Crystal  Space group  System  Theory  z_max − z_min of the non-H nuclei in the slab [Å]  Minimum interatomic distance excluding H atoms [Å]
wurtzite SiGe  P63mc  (11-20) surface, 7.9 Å film, hydrogen-capped  DFT (r2SCAN)  5.801  2.382